Relaxed structures from a DFT study of the ligand transfer F* + AlH(CH3)2 → H* + AlF(CH3)2, which hands H to a top Zr atom (originally bonded to 5 F and 3 O) on fluorinated monoclinic ZrO2(-111), with 18.0 F per nm²

They can include metastable forms and reference structures, such as a clean host or a free molecule. Learned potentials proposed many of the starting structures, and made any amorphous part.

A slab (AlC2F48H7O48Zr36), relaxed in r2SCAN+rVV10 with the first 48 atoms held:
142
Lattice="11.9703 0 0 -4.9808 11.1149 0 0 0 27.5" pbc="T T F"
F 9.416 1.998 6.005
F 3.769 5.708 6.004
F -1.879 9.416 6
F 6.556 1.361 6.582
F 0.907 5.067 6.582
F 7.224 8.771 6.582
F 2.499 2.951 6.812
F 8.819 6.657 6.812
F 3.168 10.36 6.813
F -0.054 2.424 6.918
F 6.268 6.127 6.92
F 0.618 9.832 6.919
F 1.662 0.015 7.116
F 7.983 3.722 7.116
F 2.332 7.427 7.116
F 10.669 0.321 7.457
F 5.018 4.027 7.456
F -0.633 7.733 7.457
Zr 9.733 2.516 7.792
Zr 4.082 6.221 7.793
Zr -1.568 9.925 7.79
O 4.276 0.652 7.855
O -1.375 4.358 7.854
O 4.945 8.062 7.856
Zr 6.382 0.217 8.083
Zr 0.73 3.923 8.081
Zr 7.05 7.628 8.082
Zr 3.832 2.529 8.253
Zr -1.818 6.235 8.253
Zr 4.502 9.94 8.254
F 8.421 0.907 8.529
F 2.77 4.612 8.528
F -2.88 8.319 8.529
Zr 0.496 0.382 8.725
Zr 6.815 4.087 8.724
Zr 1.165 7.793 8.724
F 1.828 2.098 8.913
F 8.149 5.802 8.914
F 2.499 9.507 8.915
O 5.924 2.207 8.965
O 0.273 5.912 8.964
O 6.593 9.617 8.966
O -0.662 2.122 9.224
O 5.658 5.827 9.225
O 0.008 9.533 9.225
O 8.57 3.279 9.473
O 2.92 6.984 9.473
O -2.73 10.69 9.473
O 3.855 2.96 10.204
O -1.796 6.677 10.192
O 4.52 10.378 10.212
O 1.009 3.945 10.516
O 7.321 7.655 10.522
O 6.673 0.254 10.55
O 0.22 0.292 10.845
O 6.551 3.988 10.842
O 0.895 7.703 10.841
Zr 5.541 2.028 11.149
Zr -0.085 5.726 11.122
Zr 6.214 9.441 11.166
O 4.246 0.465 11.294
Zr -0.276 2.366 11.334
O -1.404 4.172 11.294
Zr 6.035 6.069 11.324
O 4.92 7.865 11.316
Zr 0.397 9.787 11.346
Zr 8.621 3.55 11.514
O 4.07 5.436 11.543
Zr 2.954 7.237 11.541
Zr -2.693 10.95 11.545
O 9.721 1.74 11.571
O -1.565 9.15 11.579
Zr -2.874 7.595 11.739
Zr 8.458 0.149 11.785
Zr 2.791 3.877 11.767
O 1.787 1.905 12.028
O 8.102 5.612 12.028
O 2.456 9.311 12.049
O 7.333 1.965 12.419
O 1.662 5.656 12.368
O -3.97 9.375 12.368
O 4.506 2.933 12.713
O -1.185 6.624 12.668
O 5.122 10.305 12.734
O -0.23 2.681 13.386
O 6.05 6.285 13.397
O 0.461 10.136 13.401
O 3.294 7.426 13.633
O 2.653 0.086 13.666
O 8.931 3.758 13.652
O 2.399 3.702 13.908
O -3.247 7.396 13.887
F 0.807 7.557 13.93
F 0.178 0.123 13.976
O 3.075 11.099 13.988
Zr 1.506 1.834 14.125
Zr 7.814 5.54 14.13
Zr 2.188 9.21 14.145
F 6.487 3.787 14.185
F -0.107 5.009 14.339
F 6.299 8.657 14.381
F 5.613 1.396 14.538
Zr 7.735 2.013 14.581
Zr -1.175 7.075 14.613
Zr 4.44 3.394 14.731
O 9.763 1.585 14.848
Zr 1.936 5.728 14.763
Zr -3.643 9.391 14.797
Zr 5.232 10.771 14.78
O -1.527 8.974 14.924
O 4.011 5.303 15.021
Zr -1.385 3.425 15.109
Zr 4.91 7.099 15.089
Zr -0.713 10.836 15.112
F 4.032 9.143 15.285
F 3.248 1.847 15.43
F -2.357 5.548 15.4
F 0.317 2.165 15.748
F 6.7 5.975 15.756
F 1.044 9.643 15.754
F 2.648 7.256 15.931
F 8.442 3.399 15.964
F 0.164 6.668 16.048
F -2.787 10.81 16.019
F 6.724 10.276 16.075
F 1.766 4.557 16.258
F 8.293 8.185 16.278
F 7.362 1.071 16.377
F 5.4 3.208 16.385
H 4.494 10.99 16.601
F 4.612 0.217 16.905
F -1.038 3.935 16.888
F 5.16 7.565 16.905
Al 8.35 0.373 17.779
H 2.616 9.015 17.891
H 10.117 2.121 18.492
C 2.479 9.919 18.488
H 1.402 10.087 18.583
H 8.497 2.771 18.655
C 9.094 1.863 18.776
H 2.866 9.7 19.488
H 9.112 1.626 19.844

A slab (AlC2F48H7O48Zr36), relaxed in r2SCAN+rVV10 with the first 48 atoms held:
142
Lattice="11.9703 0 0 -4.9808 11.1149 0 0 0 27.5" pbc="T T F"
F 9.416 1.998 6.005
F 3.769 5.708 6.004
F -1.879 9.416 6
F 6.556 1.361 6.582
F 0.907 5.067 6.582
F 7.224 8.771 6.582
F 2.499 2.951 6.812
F 8.819 6.657 6.812
F 3.168 10.36 6.813
F -0.054 2.424 6.918
F 6.268 6.127 6.92
F 0.618 9.832 6.919
F 1.662 0.015 7.116
F 7.983 3.722 7.116
F 2.332 7.427 7.116
F 10.669 0.321 7.457
F 5.018 4.027 7.456
F -0.633 7.733 7.457
Zr 9.733 2.516 7.792
Zr 4.082 6.221 7.793
Zr -1.568 9.925 7.79
O 4.276 0.652 7.855
O -1.375 4.358 7.854
O 4.945 8.062 7.856
Zr 6.382 0.217 8.083
Zr 0.73 3.923 8.081
Zr 7.05 7.628 8.082
Zr 3.832 2.529 8.253
Zr -1.818 6.235 8.253
Zr 4.502 9.94 8.254
F 8.421 0.907 8.529
F 2.77 4.612 8.528
F -2.88 8.319 8.529
Zr 0.496 0.382 8.725
Zr 6.815 4.087 8.724
Zr 1.165 7.793 8.724
F 1.828 2.098 8.913
F 8.149 5.802 8.914
F 2.499 9.507 8.915
O 5.924 2.207 8.965
O 0.273 5.912 8.964
O 6.593 9.617 8.966
O -0.662 2.122 9.224
O 5.658 5.827 9.225
O 0.008 9.533 9.225
O 8.57 3.279 9.473
O 2.92 6.984 9.473
O -2.73 10.69 9.473
O 3.854 2.96 10.203
O -1.797 6.676 10.192
O 4.521 10.379 10.211
O 6.673 0.254 10.548
O 1.009 3.945 10.515
O 7.322 7.656 10.522
O 0.22 0.292 10.845
O 6.551 3.988 10.842
O 0.895 7.703 10.84
Zr 5.542 2.027 11.147
Zr -0.085 5.726 11.123
Zr 6.214 9.441 11.166
O 4.246 0.465 11.293
Zr -0.275 2.366 11.334
O -1.404 4.172 11.295
Zr 6.036 6.07 11.325
O 4.919 7.866 11.314
Zr 0.396 9.786 11.344
Zr 8.622 3.55 11.515
O 4.07 5.437 11.545
Zr 2.954 7.238 11.541
Zr -2.693 10.95 11.544
O 9.722 1.74 11.57
O -1.565 9.15 11.576
Zr -2.874 7.595 11.74
Zr 8.459 0.15 11.785
Zr 2.791 3.876 11.766
O 1.786 1.905 12.027
O 8.1 5.612 12.028
O 2.455 9.312 12.046
O 7.334 1.965 12.416
O 1.663 5.656 12.367
O -3.97 9.375 12.369
O 4.505 2.931 12.711
O -1.184 6.625 12.67
O 5.122 10.306 12.735
O -0.229 2.683 13.386
O 6.048 6.287 13.397
O 0.46 10.136 13.399
O 3.292 7.43 13.635
O 2.654 0.086 13.664
O 8.931 3.759 13.653
O 2.399 3.7 13.906
O -3.248 7.396 13.886
F 0.809 7.554 13.935
F 0.177 0.123 13.974
O 3.073 11.098 13.985
Zr 1.506 1.832 14.126
Zr 7.811 5.542 14.13
Zr 2.186 9.212 14.142
F 6.487 3.788 14.178
F -0.107 5.009 14.341
F 6.292 8.659 14.384
F 5.613 1.393 14.531
Zr 7.733 2.011 14.582
Zr -1.175 7.072 14.616
Zr 4.443 3.391 14.727
O 9.762 1.582 14.841
Zr 1.94 5.724 14.762
Zr -3.645 9.391 14.794
Zr 5.23 10.768 14.782
O -1.529 8.972 14.923
O 4.015 5.298 15.014
Zr -1.386 3.423 15.104
Zr 4.907 7.099 15.094
Zr -0.715 10.833 15.109
F 4.024 9.146 15.295
F 3.249 1.847 15.43
F -2.361 5.548 15.401
F 0.317 2.161 15.746
F 6.695 5.971 15.756
F 1.043 9.637 15.752
F 2.662 7.237 15.94
F 8.443 3.388 15.969
F -2.787 10.811 16.016
F 0.162 6.668 16.052
F 6.725 10.278 16.074
F 1.77 4.554 16.257
F 8.289 8.186 16.276
F 7.36 1.054 16.368
F 5.412 3.201 16.376
H 4.508 11.004 16.615
F 4.615 0.214 16.902
F -1.035 3.933 16.883
F 5.166 7.57 16.907
Al 8.333 0.35 17.778
H 2.738 8.953 17.93
H 9.866 2.356 18.428
H 1.388 9.974 18.414
C 2.475 9.874 18.455
C 8.983 1.851 18.82
H 8.197 2.608 18.901
H 2.748 9.729 19.504
H 9.221 1.527 19.836

A slab (AlC2F48H7O48Zr36), relaxed in r2SCAN+rVV10 with the first 48 atoms held:
142
Lattice="11.9703 0 0 -4.9808 11.1149 0 0 0 27.5" pbc="T T F"
F 9.416 1.998 6.005
F 3.769 5.708 6.004
F -1.879 9.416 6
F 6.556 1.361 6.582
F 0.907 5.067 6.582
F 7.224 8.771 6.582
F 2.499 2.951 6.812
F 8.819 6.657 6.812
F 3.168 10.36 6.813
F -0.054 2.424 6.918
F 6.268 6.127 6.92
F 0.618 9.832 6.919
F 1.662 0.015 7.116
F 7.983 3.722 7.116
F 2.332 7.427 7.116
F 10.669 0.321 7.457
F 5.018 4.027 7.456
F -0.633 7.733 7.457
Zr 9.733 2.516 7.792
Zr 4.082 6.221 7.793
Zr -1.568 9.925 7.79
O 4.276 0.652 7.855
O -1.375 4.358 7.854
O 4.945 8.062 7.856
Zr 6.382 0.217 8.083
Zr 0.73 3.923 8.081
Zr 7.05 7.628 8.082
Zr 3.832 2.529 8.253
Zr -1.818 6.235 8.253
Zr 4.502 9.94 8.254
F 8.421 0.907 8.529
F 2.77 4.612 8.528
F -2.88 8.319 8.529
Zr 0.496 0.382 8.725
Zr 6.815 4.087 8.724
Zr 1.165 7.793 8.724
F 1.828 2.098 8.913
F 8.149 5.802 8.914
F 2.499 9.507 8.915
O 5.924 2.207 8.965
O 0.273 5.912 8.964
O 6.593 9.617 8.966
O -0.662 2.122 9.224
O 5.658 5.827 9.225
O 0.008 9.533 9.225
O 8.57 3.279 9.473
O 2.92 6.984 9.473
O -2.73 10.69 9.473
O 3.852 2.974 10.212
O -1.791 6.669 10.195
O 4.517 10.38 10.195
O 6.649 0.249 10.525
O 1.018 3.948 10.538
O 7.325 7.643 10.495
O 0.224 0.293 10.835
O 6.546 3.998 10.845
O 0.898 7.7 10.838
Zr -0.08 5.722 11.131
Zr 6.225 9.425 11.116
Zr 5.534 2.038 11.167
O 4.245 0.456 11.318
Zr -0.279 2.372 11.33
O -1.402 4.174 11.304
Zr 6.04 6.072 11.33
O 4.916 7.873 11.282
Zr 0.387 9.778 11.322
Zr 8.609 3.541 11.543
Zr 2.958 7.253 11.546
O -1.574 9.138 11.549
Zr -2.7 10.932 11.529
O 9.727 1.742 11.565
O 4.081 5.45 11.581
Zr 8.423 0.181 11.744
Zr -2.874 7.586 11.734
Zr 2.804 3.884 11.801
O 1.795 1.891 12.035
O 8.108 5.619 12.031
O 2.426 9.328 12.05
O -3.99 9.353 12.336
O 7.334 1.965 12.375
O 1.684 5.675 12.39
O 4.45 2.902 12.74
O -1.165 6.641 12.679
O 5.149 10.331 12.672
O -0.231 2.673 13.384
O 6.088 6.393 13.392
O 0.396 10.049 13.414
O 3.363 7.551 13.646
O -2.35 11.065 13.646
O 8.961 3.785 13.685
F 0.185 0.114 13.931
F 6.483 3.87 13.91
O -3.228 7.429 13.897
O 3.088 11.097 13.889
O 2.393 3.703 13.963
F 0.857 7.536 13.984
Zr 1.506 1.828 14.096
Zr 7.835 5.554 14.127
Zr 2.187 9.247 14.163
F 5.644 1.271 14.4
F -0.099 5.015 14.367
F 6.252 8.717 14.369
Zr -1.154 7.071 14.627
Zr 5.186 10.766 14.615
Zr 7.685 1.996 14.761
Zr 4.565 3.399 14.778
Zr 1.951 5.684 14.807
Zr -3.666 9.411 14.779
O 9.792 1.542 14.917
O 4.06 5.29 14.979
O -1.545 8.958 15.042
Zr -0.732 10.802 15.026
Zr -1.375 3.404 15.13
Zr 4.918 7.125 15.079
F 3.357 1.713 15.158
F -2.364 5.591 15.428
F 3.979 9.301 15.447
F 0.378 2.188 15.74
F 6.663 5.875 15.744
F 1.001 9.723 15.787
F 2.728 7.219 15.945
F 6.17 2.953 16.002
F 8.598 3.375 16.044
F 6.573 10.391 16.044
F -2.808 10.845 16.01
F 0.161 6.696 16.086
F 7.617 0.806 16.265
F 1.741 4.611 16.34
F 8.15 8.252 16.282
H 3.984 3.249 16.707
F 4.617 0.565 16.887
F -0.964 3.973 16.882
F 5.24 7.606 16.877
H 1.636 1.381 17.825
Al 4.15 2.036 17.953
H 6.616 2.543 18.516
C 2.336 1.74 18.579
H 1.925 2.674 18.974
C 5.689 2.405 19.073
H 2.326 1.013 19.399
H 5.527 3.304 19.675
H 5.849 1.581 19.776

A slab (AlC2F48H7O48Zr36), relaxed in r2SCAN+rVV10 with the first 48 atoms held:
142
Lattice="11.9703 0 0 -4.9808 11.1149 0 0 0 27.5" pbc="T T F"
F 9.416 1.998 6.005
F 3.769 5.708 6.004
F -1.879 9.416 6
F 6.556 1.361 6.582
F 0.907 5.067 6.582
F 7.224 8.771 6.582
F 2.499 2.951 6.812
F 8.819 6.657 6.812
F 3.168 10.36 6.813
F -0.054 2.424 6.918
F 6.268 6.127 6.92
F 0.618 9.832 6.919
F 1.662 0.015 7.116
F 7.983 3.722 7.116
F 2.332 7.427 7.116
F 10.669 0.321 7.457
F 5.018 4.027 7.456
F -0.633 7.733 7.457
Zr 9.733 2.516 7.792
Zr 4.082 6.221 7.793
Zr -1.568 9.925 7.79
O 4.276 0.652 7.855
O -1.375 4.358 7.854
O 4.945 8.062 7.856
Zr 6.382 0.217 8.083
Zr 0.73 3.923 8.081
Zr 7.05 7.628 8.082
Zr 3.832 2.529 8.253
Zr -1.818 6.235 8.253
Zr 4.502 9.94 8.254
F 8.421 0.907 8.529
F 2.77 4.612 8.528
F -2.88 8.319 8.529
Zr 0.496 0.382 8.725
Zr 6.815 4.087 8.724
Zr 1.165 7.793 8.724
F 1.828 2.098 8.913
F 8.149 5.802 8.914
F 2.499 9.507 8.915
O 5.924 2.207 8.965
O 0.273 5.912 8.964
O 6.593 9.617 8.966
O -0.662 2.122 9.224
O 5.658 5.827 9.225
O 0.008 9.533 9.225
O 8.57 3.279 9.473
O 2.92 6.984 9.473
O -2.73 10.69 9.473
O 3.854 2.96 10.204
O -1.797 6.676 10.192
O 4.521 10.379 10.211
O 6.672 0.254 10.549
O 1.009 3.945 10.516
O 7.321 7.655 10.522
O 0.221 0.292 10.845
O 6.551 3.988 10.842
O 0.895 7.703 10.841
Zr 5.541 2.027 11.148
Zr -0.085 5.727 11.123
Zr 6.214 9.441 11.166
O 4.246 0.465 11.294
Zr -0.275 2.366 11.334
O -1.404 4.172 11.294
Zr 6.036 6.07 11.324
O 4.92 7.865 11.315
Zr 0.396 9.787 11.345
Zr 8.621 3.55 11.514
O 4.07 5.436 11.544
Zr 2.954 7.237 11.541
Zr -2.694 10.949 11.545
O 9.721 1.74 11.571
O -1.565 9.15 11.579
Zr -2.874 7.595 11.739
Zr 8.459 0.149 11.785
Zr 2.792 3.877 11.767
O 1.787 1.905 12.027
O 8.102 5.612 12.028
O 2.456 9.312 12.047
O 7.333 1.965 12.418
O 1.663 5.656 12.368
O -3.97 9.375 12.368
O 4.506 2.933 12.713
O -1.184 6.624 12.669
O 5.121 10.305 12.734
O -0.23 2.682 13.386
O 6.05 6.285 13.396
O 0.46 10.136 13.4
O 3.293 7.428 13.633
O 2.652 0.085 13.666
O 8.931 3.758 13.652
O 2.399 3.7 13.907
O -3.247 7.396 13.887
F 0.808 7.555 13.933
F 0.177 0.123 13.976
O 3.074 11.099 13.988
Zr 1.506 1.833 14.126
Zr 7.813 5.54 14.13
Zr 2.188 9.211 14.143
F 6.487 3.787 14.185
F -0.106 5.009 14.341
F 6.297 8.657 14.382
F 5.613 1.395 14.537
Zr 7.735 2.013 14.581
Zr -1.174 7.074 14.615
Zr 4.441 3.393 14.73
O 9.762 1.584 14.847
Zr 1.938 5.726 14.761
Zr -3.644 9.39 14.797
Zr 5.231 10.77 14.781
O -1.528 8.973 14.925
O 4.013 5.301 15.018
Zr -1.385 3.425 15.108
Zr 4.909 7.099 15.091
Zr -0.714 10.835 15.112
F 4.03 9.143 15.287
F 3.248 1.846 15.43
F -2.358 5.548 15.4
F 0.317 2.163 15.748
F 6.698 5.974 15.756
F 1.044 9.642 15.753
F 2.654 7.248 15.934
F 8.442 3.397 15.964
F -2.787 10.809 16.019
F 0.162 6.67 16.051
F 6.723 10.277 16.075
F 1.767 4.555 16.257
F 8.291 8.185 16.278
F 7.361 1.07 16.377
F 5.4 3.206 16.385
H 4.495 10.991 16.602
F 4.613 0.215 16.905
F -1.037 3.934 16.887
F 5.163 7.568 16.905
Al 8.348 0.372 17.777
H 2.599 9.015 17.879
H 10.107 2.129 18.494
C 2.478 9.916 18.484
H 1.404 10.092 18.595
H 8.482 2.764 18.668
C 9.087 1.861 18.78
H 2.876 9.688 19.478
H 9.112 1.617 19.846

A slab (AlC2F48H7O48Zr36), relaxed in r2SCAN+rVV10 with the first 48 atoms held:
142
Lattice="11.9703 0 0 -4.9808 11.1149 0 0 0 27.5" pbc="T T F"
F 9.416 1.998 6.005
F 3.769 5.708 6.004
F -1.879 9.416 6
F 6.556 1.361 6.582
F 0.907 5.067 6.582
F 7.224 8.771 6.582
F 2.499 2.951 6.812
F 8.819 6.657 6.812
F 3.168 10.36 6.813
F -0.054 2.424 6.918
F 6.268 6.127 6.92
F 0.618 9.832 6.919
F 1.662 0.015 7.116
F 7.983 3.722 7.116
F 2.332 7.427 7.116
F 10.669 0.321 7.457
F 5.018 4.027 7.456
F -0.633 7.733 7.457
Zr 9.733 2.516 7.792
Zr 4.082 6.221 7.793
Zr -1.568 9.925 7.79
O 4.276 0.652 7.855
O -1.375 4.358 7.854
O 4.945 8.062 7.856
Zr 6.382 0.217 8.083
Zr 0.73 3.923 8.081
Zr 7.05 7.628 8.082
Zr 3.832 2.529 8.253
Zr -1.818 6.235 8.253
Zr 4.502 9.94 8.254
F 8.421 0.907 8.529
F 2.77 4.612 8.528
F -2.88 8.319 8.529
Zr 0.496 0.382 8.725
Zr 6.815 4.087 8.724
Zr 1.165 7.793 8.724
F 1.828 2.098 8.913
F 8.149 5.802 8.914
F 2.499 9.507 8.915
O 5.924 2.207 8.965
O 0.273 5.912 8.964
O 6.593 9.617 8.966
O -0.662 2.122 9.224
O 5.658 5.827 9.225
O 0.008 9.533 9.225
O 8.57 3.279 9.473
O 2.92 6.984 9.473
O -2.73 10.69 9.473
O 3.855 2.96 10.204
O -1.796 6.676 10.192
O 4.52 10.379 10.211
O 6.673 0.254 10.549
O 1.009 3.946 10.516
O 7.321 7.655 10.522
O 0.22 0.292 10.845
O 6.552 3.988 10.842
O 0.895 7.703 10.841
Zr 5.541 2.027 11.148
Zr -0.086 5.727 11.123
Zr 6.214 9.441 11.166
O 4.246 0.465 11.294
Zr -0.275 2.366 11.334
O -1.404 4.172 11.294
Zr 6.035 6.07 11.324
O 4.92 7.866 11.315
Zr 0.396 9.787 11.344
Zr 8.621 3.55 11.515
O 4.07 5.437 11.544
Zr 2.954 7.237 11.541
Zr -2.694 10.949 11.545
O 9.721 1.74 11.571
O -1.565 9.15 11.578
Zr -2.874 7.595 11.739
Zr 8.459 0.15 11.786
Zr 2.792 3.876 11.767
O 1.786 1.905 12.027
O 8.102 5.612 12.028
O 2.456 9.312 12.047
O 7.333 1.966 12.419
O 1.663 5.656 12.369
O -3.97 9.375 12.367
O 4.507 2.933 12.712
O -1.185 6.624 12.669
O 5.121 10.304 12.735
O -0.231 2.682 13.385
O 6.049 6.287 13.396
O 0.459 10.135 13.4
O 3.293 7.43 13.633
O 2.651 0.084 13.666
O 8.93 3.758 13.653
O 2.399 3.699 13.906
O -3.248 7.397 13.887
F 0.808 7.555 13.933
F 0.177 0.122 13.975
O 3.074 11.099 13.987
Zr 1.506 1.832 14.125
Zr 7.811 5.542 14.129
Zr 2.186 9.212 14.141
F 6.487 3.787 14.187
F -0.106 5.009 14.34
F 6.295 8.657 14.385
F 5.612 1.395 14.537
Zr 7.735 2.012 14.583
Zr -1.175 7.073 14.615
Zr 4.441 3.392 14.73
O 9.764 1.583 14.843
Zr 1.939 5.725 14.758
Zr -3.644 9.391 14.797
Zr 5.231 10.769 14.782
O -1.527 8.972 14.924
O 4.014 5.3 15.012
Zr -1.385 3.425 15.105
Zr 4.907 7.1 15.094
Zr -0.714 10.834 15.112
F 4.027 9.145 15.291
F 3.247 1.845 15.431
F -2.359 5.547 15.4
F 0.317 2.162 15.746
F 6.697 5.977 15.757
F 1.043 9.641 15.752
F 2.656 7.244 15.934
F 8.448 3.39 15.969
F -2.785 10.808 16.02
F 0.162 6.668 16.051
F 6.726 10.28 16.075
F 1.772 4.556 16.255
F 8.292 8.186 16.279
F 7.361 1.062 16.374
F 5.4 3.207 16.385
H 4.501 10.998 16.613
F 4.614 0.217 16.905
F -1.028 3.94 16.882
F 5.159 7.564 16.91
Al 8.331 0.349 17.779
H 2.674 8.965 17.906
H 9.816 2.403 18.361
C 2.463 9.88 18.462
H 1.378 10.013 18.476
C 9.009 1.834 18.822
H 8.2 2.545 19.025
H 2.78 9.704 19.494
H 9.374 1.483 19.791

A slab (F47HO48Zr36), relaxed in r2SCAN+rVV10 with the first 48 atoms held:
132
Lattice="11.9703 0 0 -4.9808 11.1149 0 0 0 27.5" pbc="T T F"
F 9.416 1.998 6.005
F 3.769 5.708 6.004
F -1.879 9.416 6
F 6.556 1.361 6.582
F 0.907 5.067 6.582
F 7.224 8.771 6.582
F 2.499 2.951 6.812
F 8.819 6.657 6.812
F 3.168 10.36 6.813
F -0.054 2.424 6.918
F 6.268 6.127 6.92
F 0.618 9.832 6.919
F 1.662 0.015 7.116
F 7.983 3.722 7.116
F 2.332 7.427 7.116
F 10.669 0.321 7.457
F 5.018 4.027 7.456
F -0.633 7.733 7.457
Zr 9.733 2.516 7.792
Zr 4.082 6.221 7.793
Zr -1.568 9.925 7.79
O 4.276 0.652 7.855
O -1.375 4.358 7.854
O 4.945 8.062 7.856
Zr 6.382 0.217 8.083
Zr 0.73 3.923 8.081
Zr 7.05 7.628 8.082
Zr 3.832 2.529 8.253
Zr -1.818 6.235 8.253
Zr 4.502 9.94 8.254
F 8.421 0.907 8.529
F 2.77 4.612 8.528
F -2.88 8.319 8.529
Zr 0.496 0.382 8.725
Zr 6.815 4.087 8.724
Zr 1.165 7.793 8.724
F 1.828 2.098 8.913
F 8.149 5.802 8.914
F 2.499 9.507 8.915
O 5.924 2.207 8.965
O 0.273 5.912 8.964
O 6.593 9.617 8.966
O -0.662 2.122 9.224
O 5.658 5.827 9.225
O 0.008 9.533 9.225
O 8.57 3.279 9.473
O 2.92 6.984 9.473
O -2.73 10.69 9.473
O 3.834 2.957 10.217
O -1.794 6.649 10.209
O 4.527 10.39 10.189
O 6.647 0.257 10.528
O 7.333 7.647 10.513
O 1.023 3.947 10.58
O 0.221 0.288 10.846
O 6.547 4.006 10.836
O 0.908 7.69 10.848
Zr 6.238 9.421 11.124
Zr 5.501 2.051 11.176
Zr -0.085 5.732 11.17
O 4.248 0.447 11.339
O -1.394 4.171 11.335
Zr 6.038 6.073 11.32
O 4.912 7.877 11.275
Zr 0.38 9.774 11.312
Zr -0.259 2.371 11.38
Zr 8.626 3.552 11.497
Zr 2.971 7.233 11.535
O -1.59 9.145 11.515
Zr -2.708 10.946 11.548
O 9.728 1.736 11.579
O 4.071 5.447 11.553
Zr 8.427 0.172 11.71
Zr -2.838 7.583 11.765
Zr 2.821 3.843 11.853
O 8.122 5.601 12.028
O 2.448 9.342 12.014
O 1.777 1.885 12.09
O 7.34 1.99 12.358
O -3.992 9.35 12.372
O 1.682 5.658 12.451
O 4.471 2.91 12.731
O -1.117 6.678 12.723
O 5.101 10.307 12.665
O -0.258 2.639 13.444
O 6.106 6.423 13.367
O 0.366 9.878 13.396
O 8.926 3.71 13.648
O 3.298 7.529 13.647
O -2.361 11.097 13.64
O 8.035 0.02 13.936
F 0.109 0.105 13.926
O -3.244 7.402 13.915
O 2.393 3.614 14.023
F 6.465 3.859 13.985
Zr 7.803 5.564 14.098
Zr 2.161 9.227 14.098
Zr 1.489 1.766 14.216
F 5.632 1.216 14.31
F 0.862 7.464 14.397
F 6.198 8.716 14.354
Zr 7.745 2.099 14.516
F -0.151 5.074 14.53
Zr 5.133 10.742 14.614
O 4.118 5.258 14.695
Zr 2.057 5.613 14.71
Zr -1.236 7.086 14.767
Zr -3.717 9.438 14.761
Zr 4.6 3.341 14.927
O 9.69 1.514 15.061
Zr 4.907 7.099 15.101
O -1.648 9.013 15.061
Zr -0.723 10.801 15.051
Zr -1.429 3.398 15.205
F 3.387 1.696 15.301
F 9.505 5.494 15.422
F 3.927 9.27 15.435
F 6.606 5.798 15.729
F 1.189 9.899 15.75
F 0.321 2.239 15.816
H 8.579 3.313 15.829
F -3.144 11.056 15.879
F 6.395 2.592 16.003
F 2.915 7.007 16.013
F 6.416 10.372 16.08
F 1.598 4.749 16.32
F 8.08 8.272 16.257
F -0.442 6.859 16.488
F 4.142 3.629 16.739
F 4.376 0.012 16.909
F 5.331 7.637 16.856
F -1.255 3.813 17.03
